An O atom (bonded to 2 Ga and 1 Zn; 2.97 Å from the defect) at an O vacancy (charge +2; the missing O was bonded to 2 Ga and 1 Zn; nearest metals Zn at 2.8 Å, Ga at 3.0 Å, Ga at 3.1 Å, Ga at 3.1 Å and Zn at 3.1 Å) in amorphous InGaZnO4 of low density (5.24 g/cm³) was studied in r2SCAN meta-GGA (remark: not checked against measurements; a learned potential made the glass; includes a lasting rearrangement of the glass; without the cell's charged background, about 0.2 eV higher per unit of positive charge; with the core hole its sign may differ), where its initial-state O 1s binding-energy shift (relative to its element's mean in the defect-free film) equals 0.12 eV and its initial-state O 1s binding-energy shift (relative to the same atom without the defect) equals 0.40 eV. The etch step (*O)2SiF2 + HCl(g) → (*O)SiClF2 + *OH (HCl breaking the Si-O back bond) on amorphous SiO₂ slab carrying 4.1 F atoms per nm² of surface (fourfold-coordinated Si, initially 1.56/1.58 Å from its F neighbors and 1.60/1.61 Å from its O neighbors, 1.61 Å bond dissociates, 1.45 nm² simulation cell) was studied in HSE06-D3(BJ)//r2SCAN+rVV10 with a ωB97M-V cluster correction (remark: r2SCAN+rVV10 missed its lab check on barriers; one patch of a glass that a learned potential made; one site of one small amorphous model; the surface is metastable, as it has a lower form), where its activation barrier (from the adsorbed state) equals 1.62 eV, its transition-state energy (relative to the separated reactants) equals 1.32 eV, its reverse barrier equals 1.09 eV and its overall barrier (largest rise from any state to a later one) equals 1.62 eV.